We ran r2SCAN on an ordered alloy with boron at a site fraction x = 1/8 on the gallium sublattice of GaAs [F-43m, #216] (charge-neutral Ga7BAs8 cell with F-43m symmetry, under [111] uniaxial tensile stress, remaining stresses zero) (remark: the structure may change to another form before the highest stress) and found that its strain energy (at 10% tensile strain) is 82.0 meV/atom, its strain energy (at 12.5% tensile strain) is 114.0 meV/atom, its strain energy (at 13.8% tensile strain) is 130.7 meV/atom, its strain energy (at 15% tensile strain) is 148.2 meV/atom, its strain energy (at 17.5% tensile strain) is 184.4 meV/atom and its strain energy (at 20% tensile strain) is 221.2 meV/atom. We ran DD-RSH-CAM on a Sb dopant on an Al site in ordered Ga0.875Al0.125As [F-43m, #216] (atomically ordered alloy) and found that its distance from the Sb atom to its nearest neighbour, As (charge +2) is 2.59 Å, its displacement of the Sb atom from the lattice site (charge +2) is 0.03 Å, its distance from the Sb atom to its nearest neighbour, As (charge 0) is 2.67 Å and its displacement of the Sb atom from the lattice site (charge 0) is 0.53 Å. When a Ga atom (bonded to 4 O at 1.82 to 1.87 Å) in amorphous In-Ga-Zn oxide (In:Ga:Zn = 1:4:1) (defect-free, quenched sample 5) is calculated with LAK on r2SCAN geometries (remark: such values missed their lab check; a learned potential made the glass), the quadrupole coupling C_Q of ⁷¹Ga is 20.6 MHz. When an O atom (bonded to 2 Ga; 2.85 Å from the defect) at an O vacancy holding one H (charge +1; as H on metal; the missing O was bonded to 1 In and 2 Ga; nearest metals Ga at 1.7 Å, Ga at 1.8 Å, In at 2.6 Å, Ga at 3.3 Å and In at 3.7 Å) in amorphous In-Ga oxide (In:Ga = 1:5) is calculated with HSE06 on r2SCAN geometries (remark: such values missed their lab check; a learned potential made the glass), the quadrupole coupling C_Q of ¹⁷O is -6.76 MHz. When SiH2Cl2* ⟶ SiH2Cl* + Cl* on a 10.1 nm⁻² F-precovered, Si-terminated RhSi(011) surface (MnP type, b < a < c) (1.58 nm² surface supercell) is calculated with optB88-vdW//rev-vdW-DF2 (remark: the same calculation in rev-vdW-DF2 missed its lab check on clean surfaces' barriers; the surface itself rearranges; the layer rearranges into a lower form than its reference; the layer has a lower arrangement that the search missed; counts from the reactant's rearranged layer; the top may be too high, as its layer is in a higher form than the reactant's; may include a further rebuilding of the surface; only an estimate, as no saddle converged), the activation barrier from the adsorbed reactant is 0.67 eV. We ran harmonic transition-state theory on RPBE//rev-vdW-DF2 on the reaction Si3H8* → SiH3SiHSiH3* + H* on Si-terminated PtSi(011) (axes b < a < c) precovered with 15.8 Si per nm² (1.58 nm² cell) (remark: the surface itself rearranges; the layer rearranges into a lower form than its reference; an adsorbed state may be short-lived; the search may have missed a lower arrangement of the layer) and found that its log10 of the backward rate constant in s⁻¹ (300 °C, per site at unit coverages) is -3.8. We ran RPBE//r2SCAN+rVV10 on the ligand transfer O* + CF4 → O-CF3* + F*, which hands F to a top Si atom (originally bonded to 4 O) on amorphous SiO2 at a free-OH density of 1.4 nm⁻² (surface unit cell of 1.45 nm²) (remark: not checked against measurements; one patch of a glass that a learned potential made; the site is in a strained three-membered ring; the surface is metastable, as it has a lower form) and found that its adsorption energy before reaction (negative if bound) is 0.28 eV, its reaction energy (from the separated reactants to the product) is -0.26 eV and its reaction energy (from the separated reactants to the product, at the best site found) is -1.15 eV. We ran transition-state theory with Eckart tunneling on ωB97M-V//ωB97X-D3(BJ) on the gas-phase formation of InF3 and CH4 from In(CH3)F2 and HF by protonolysis (remark: this method missed its lab check on rates) and found that its log10 of the rate constant in cm³ molecule⁻¹ s⁻¹ (100 °C, high-pressure limit) is -21.4, its log10 of the rate constant in cm³ molecule⁻¹ s⁻¹ (200 °C, high-pressure limit) is -19.7, its log10 of the rate constant in cm³ molecule⁻¹ s⁻¹ (300 °C, high-pressure limit) is -18.5 and its log10 of the rate constant in cm³ molecule⁻¹ s⁻¹ (400 °C, high-pressure limit) is -17.7. We ran r2SCAN+rVV10 on the reaction OH* + aniline → NHPh* + H2O (surface group's replacement) on a-InGaZnO4 (6.9 OH/nm²) (1.16 nm² surface cell) (remark: one patch of a glass that a learned potential made) and found that its calculated gap of the thin slab with its surface states (before the step) is 1.87 eV. When a Zn atom (bonded to 4 O; 2.95 Å from the defect) at interstitial H (charge -1; as H on metal; nearest metals Zn at 1.7 Å, Zn at 1.8 Å, Zn at 2.9 Å, Zn at 3.0 Å and Ga at 3.1 Å) in amorphous Ga-Zn oxide (Ga:Zn = 1:5) is calculated with r2SCAN (remark: not checked against measurements; a learned potential made the glass; usually not the lowest form at this charge; without the cell's charged background, about 0.2 eV higher per unit of positive charge; with the core hole its sign may differ), the initial-state Zn 1s binding-energy shift (relative to its element's mean in the defect-free film) is -0.16 eV and the initial-state Zn 1s binding-energy shift (relative to the same atom without the defect) is 0.25 eV. We ran r2SCAN+rVV10 on the antipolar Pbca phase of HfO2 with La substituted on 12.5% of the cation sites and 3.12% of the O sites vacant for charge compensation (epitaxially strained to the (001) plane of the polar phase at 0% biaxial strain, in its own lowest-energy orientation, single Hf28La4O62 SQS) and found that its effective coordination number of La is 7.0, its mean bond length of La is 2.421 Å, its effective coordination number of Hf is 6.5, its mean bond length of Hf is 2.130 Å, its effective coordination number of O is 3.2 and its mean bond length of O is 2.142 Å. We ran DD-PBE0 on HSE06 geometries on an Al–Be defect pair (Al_C–Be_C) in C [Fd-3m, #227] (charge 0, spin 1/2, about Cs symmetry, nucleus: Al with 6 C at 1.87 to 2.22 Å and 1 Be at 1.94 Å, part of the defect, 1.97 Å from the atom with the most spin) (remark: the isotropic part lacks core polarization) and found that its isotropic ²⁷Al hyperfine coupling a is -57.5 MHz and its axial ²⁷Al hyperfine coupling b (A∥ = a + 2b) is 12.4 MHz. We ran r2SCAN+rVV10 on the band of the symmetric Hf-N stretch of NH2 bonded to Hf (one mode per cell) at the reacting site after the step N-Hf(NH2)(NEtMe)2* + NH3 → N-Hf(NH2)2(NEtMe)* + HNEtMe (earlier: Hf(NEtMe)4 binds at N-H and loses NEtMe as HNEtMe, then NH3 replaces the grafted group's NEtMe with NH2, releasing HNEtMe) on β-Si3N4(0001) with surface densities of 6.0 nm⁻² for NH2 and 6.0 nm⁻² for NH (1.5 nm² supercell) (remark: such values missed their lab check in r2SCAN+rVV10; the product may have lower forms; less sure, as it couples to atoms that were held) and found that its harmonic wavenumber is 594 cm-1 and its harmonic wavenumber with D in place of H is 555 cm-1. When a K dopant on an Al site in alpha-Al2O3 (relaxed off-site K configuration, -2 charge state) is calculated with r2SCAN + T-matrix (remark: not checked against measurements; the defect's scattering is probably a little low; a charged defect's resonance can depend on the cell's size), the lowest resonant phonon-scattering frequency (sharp or broad, from the scattering phase shifts) is 4.6 THz. When Al diffusion along the coincidence interface of Ru(0001) with Si-terminated 3C-SiC(111) (surface cell ratio 4:3, misorientation 30°, ε1 = 1.4% and ε2 = 1.4% in SiC) is calculated with RPBE (remark: the same calculation in r2SCAN missed its lab check; an idealized interface; metastable, as the host can rebuild around the defect), the energy of the Al interstitial or interstitialcy above the most stable state of Al there is 2.91 eV. When a C dangling bond (backed by three C, a C on a Si site of the top layer) with B in place of the C near the interface of SiO2 on the polar faces of 4H-SiC (model 4) (depth 1.1 Å in the 4H-SiC, SiO2 on Si-face (0001), interface 1) is calculated with r2SCAN (remark: one site in one model; not checked against measurements), the passivation reaction energy (negative if exothermic) exchanging atoms with α-rhombohedral B and graphite (Fermi level at mid-gap of 4H-SiC) is -2.87 eV. We ran r2SCAN ΔSCF on r2SCAN+rVV10 geometries on an O atom (bonded to Ru, and to Hf of the surface) of intact adsorbed RuO4 on hydroxylated monoclinic HfO2(001), with 7.6 bridging OH per nm² (coverage 0.95 per nm²) (remark: not checked against measurements; less sure, as electrons probably drifted into a level that the hole pulls down) and found that its core-level O 1s binding-energy shift (relative to O bonded to Ru in gaseous RuO4) is -2.24 eV and its final-state (screening) part of the O 1s shift (relative to O bonded to Ru in gaseous RuO4) is -2.05 eV. When a Sb dopant on a La site in A-La2O3 (charge -1, spin 1/2, about Cs symmetry, nucleus: O with 5 La at 2.43 to 2.82 Å, 2.8 Å from the atom with the most spin) is calculated with PBEsol on HSE06 geometries (remark: this charge is never the stable one; the sign means little, as η is near 1), the quadrupole coupling eQVzz/h of ¹⁷O is 0.24 MHz. We ran r2SCAN on TaKO3 [Pm-3m, #221] (cubic perovskite, [111] uniaxial-stress tensile loading, transverse and shear stresses relaxed) (remark: not checked against measurements; run without spin, though a magnetic state lies lower at the highest stress; approximate; only a few wavevectors were tested) and found that its true stress at the first instability (by a soft phonon) is 2.19 GPa and its engineering tensile strain at the first instability is 0.8 %. We ran r2SCAN on an O atom (bonded to 2 Ga and 1 Zn; 3.65 Å from the defect) at an O vacancy (charge 0; the missing O was bonded to 3 Ga; nearest metals Ga at 1.2 Å, Ga at 1.7 Å, Ga at 2.6 Å, Ga at 3.1 Å and Ga at 3.1 Å) in amorphous Ga-Zn-O with Ga:Zn = 5:1 (remark: not checked against measurements; a learned potential made the glass; includes a lasting rearrangement of the glass; with the core hole its sign may differ) and found that its initial-state O 1s binding-energy shift (relative to its element's mean in the defect-free film) is -0.33 eV and its initial-state O 1s binding-energy shift (relative to the same atom without the defect) is -0.16 eV. We ran ωB97M(2) with measured sublimation enthalpies and rev-vdW-DF2's formation energy of the solid on the reaction Ni(CH2CHCH2)2(g) + 2 SiH2I2(g) → NiSi(s) + SiI4(g) + 2 C2H4(g) + C2H2(g) + 2 H2(g) (remark: the same calculation in ωB97M-V missed its lab check) and found that its reaction enthalpy at 298 K is 1.50 eV. We ran RPBE on r2SCAN geometries on one impact of a neutral 5 eV F atom on Si(100)-(2×1), with one F on each dimer atom (incident along the normal, on a line that passes 1.31 Å from Si 2.5 Å below the top and 0.63 Å from Si 3.9 Å below the top, slab at 0 K, at the moment of the greatest force on the projectile) (remark: not checked against measurements; one trajectory, not a mean) and found that its potential energy (relative to the slab at rest and the projectile far away) is 0.17 eV. When a surface Si atom (bonded to 3 C, and to N of the adsorbate; level with the adsorbate-free surface's top heavy atom; one of 3 alike) beside intact adsorbed Hf(NMe2)4 on non-passivated (11-20) surface of 4H-SiC (at a coverage of 0.93/nm²) is calculated with HSE06 ΔSCF on r2SCAN+rVV10 geometries (remark: its lab check passed, but had no case like this; partly dissociated, with a bond stretched by over 18%), the core-level Si 2p3/2 binding energy (from the vacuum level of the adsorbate-free surface, calibrated to one measured line) is 105.74 eV and the core-level Si 2p3/2 binding-energy shift (relative to the substrate's own line) is 0.18 eV. We ran r2SCAN on HSE06 geometries on a Sc–Sr defect pair (Sc_Hf–Sr_Hf) in ordered Hf0.5Zr0.5O2 [Pc, #7] (polar orthorhombic phase, Hf and Zr in alternate (001) planes, charge 0, spin 1/2, about C1 symmetry, nucleus: O with 2 Hf at 2.04 to 2.13 Å and 1 Zr at 2.16 Å, 4.56 Å from the atom with the most spin) (remark: a lower, rearranged state exists; in a test radical the isotropic part was over 25% off the all-electron value) and found that its isotropic ¹⁷O hyperfine coupling a is -4.00 MHz and its axial ¹⁷O hyperfine coupling b (A∥ = a + 2b) is -3.96 MHz. When Al on the Ni site at the Pnma NiSi(010)/bilayer graphene coincidence interface (substituting for Ni 1.9 Å from the interface plane, one solute atom per 1.13 nm², matched at 4:21 surface cells, rotated by 12.6°, graphene strained by 2.4% and 1%) is calculated with r2SCAN+rVV10 (remark: not checked against measurements; an idealized interface, with no sites tried inside the graphene), the segregation energy from a substitutional site in bulk NiSi (negative if bound) is -1.81 eV. When Ga_As near the HfO2/GaAs(110) interface (site 7.3 Å inside GaAs from interface 1, where the upper (110) face of GaAs meets HfO2, with 4 Ga nearest neighbours) is calculated with HSE06 (remark: one site in one model; this method missed its lab check), the isotropic Ga-69 hyperfine coupling of the atom with the most spin (charge state +1) is -79.1 MHz. When the reaction Zr(N(CH3)2)3Cp(g) + 2 SiHCl3(g) + 3 H2(g) → ZrSi2(s) + 3 CH3NCH2(g) + 5/2 C2H4(g) + 6 HCl(g) is calculated with optB88-vdW//rev-vdW-DF2 (remark: this method missed its lab check, putting depositions too far uphill), the electronic reaction energy is 8.98 eV, the reaction free energy with each gas at 1 bar (200 °C) is 4.66 eV, the reaction free energy with each gas at 1 bar (300 °C) is 3.80 eV and the reaction free energy with each gas at 1 bar (400 °C) is 2.95 eV. When Cl-substituted CdTe (F-43m, 1.56% Cl occupancy on the Te site, 2.3×10²⁰ cm⁻³) (ordered doping with neutral centers, lattice parameters constrained to undoped r2SCAN+rVV10 values, excluding spin-orbit coupling) is calculated with r2SCAN (remark: the same calculation in HSE06 missed its lab check), the calculated change in the band gap (undoped host with as many electrons in jellium) is -0.005 eV, the rise of the absorption edge (undoped host with as many electrons in jellium) is 0.846 eV, the optical effective mass (undoped host with as many electrons in jellium) is 0.275 m_e and the unscreened plasma energy (undoped host with as many electrons in jellium) is 1.06 eV. When HI adsorbed on Si/Ti-terminated Ti5Si3(0001) is calculated with optB88-vdW//rev-vdW-DF2 (remark: the same calculation in rev-vdW-DF2 missed its lab check; the program warned about an electronic state; some starts fell apart, so it may be short-lived), the adsorption energy (negative if bound) is -0.83 eV. When the reaction Mo(CH2CHCH2)Cp(CO)2* → Mo(CH2CHCH2)Cp(CO)* + CO* on Mo(111) is calculated with optB88-vdW//rev-vdW-DF2 (remark: the same calculation in rev-vdW-DF2 missed its lab check), the activation barrier from the adsorbed reactant is 0.54 eV and the energy of the transition state relative to the gas-phase reactant is -4.08 eV. We ran PBE0-D3(BJ)/SMD//B3LYP-D4 on the aqueous oxidation of the Ge-Si bond of Ge(OH)F2-SiH3 (a cluster model of SiGe) by H2O2 (3 further explicit waters, etchant at 1 mol/L, multistep oxidation) (remark: this method missed its lab check; ωB97M-V's barriers for Ge and SiGe are far above those from measured etch rates) and found that its Gibbs energy barrier at 25 °C (largest rise from the reactants or any minimum reached first) is 67.5 kJ/mol and its log10 of the Eyring rate per bond in s⁻¹ (25 °C, 1 mol/L of etchant) is 1.0. When gaseous SbOBr2 (name: dibromooxoantimony) is calculated with binary-encounter-Bethe (BEB) theory on G0W0 levels//ωB97X-D3(BJ) (remark: not checked against measurements), the total electron-impact ionization cross section at 100 eV is 13.2 Å², the total electron-impact ionization cross section at 200 eV is 10.0 Å², the total electron-impact ionization cross section at 500 eV is 5.70 Å² and the total electron-impact ionization cross section at 1000 eV is 3.40 Å².